Computed values

PBEsol on HSE06 geometries run on Si, Zn_{Si}-F_{i} associate, charge +1, spin 1, about Cs symmetry, nucleus: Si with 4 Si at 2.36 to 2.37 Å, 3.69 Å from the atom with the most spin, mean of 6 alike (remark: the ground state is unsure; not fully relaxed; sensitive to the k-mesh; the isotropic part lacks core polarization) finished: ²⁹Si isotropic hyperfine coupling constant = -2.99 MHz, anisotropic part b of the silicon-29 hyperfine interaction (where A∥ = a + 2b) = -1.50 MHz
r2SCAN on HSE06 geometries run on β-Si3N4 (P63/m), C on N's site next to P on Si's site, charge -1, spin 1/2, on the N site with 3 Si at a mean 1.74 Å, about Cs symmetry, nucleus: Si with 4 N at 1.71 to 1.74 Å, 5.87 Å from the atom with the most spin, mean of 2 alike (remark: this charge is never the stable one; the isotropic part lacks core polarization) finished: ²⁹Si isotropic hyperfine coupling constant = -18.6 MHz, anisotropic part b of the silicon-29 hyperfine interaction (where A∥ = a + 2b) = -0.97 MHz
r2SCAN on HSE06 geometries run on 4H-SiC, O_{C}-H_{i} associate, 4H polytype, charge 0, spin 1/2, on the quasi-cubic site of C, about C1 symmetry, nucleus: Si with 1 H at 1.74 Å and 3 C at 1.86 to 1.89 Å, with the most spin (remark: this charge is never the stable one; the isotropic part lacks core polarization) finished: ²⁹Si isotropic hyperfine coupling constant = -461 MHz, anisotropic part b of the silicon-29 hyperfine interaction (where A∥ = a + 2b) = -48.0 MHz
HSE06 hybrid DFT run on low quartz (SiO2), Hf_{Si}-H_{i} associate, charge 0, spin 1/2, about C1 symmetry, nucleus: Si with 4 O at 1.60 to 1.62 Å, 3.7 Å from the atom with the most spin (remark: this charge is never the stable one; the isotropic part lacks core polarization) finished: ²⁹Si isotropic hyperfine coupling constant = -6.12 MHz, anisotropic part b of the silicon-29 hyperfine interaction (where A∥ = a + 2b) = -0.83 MHz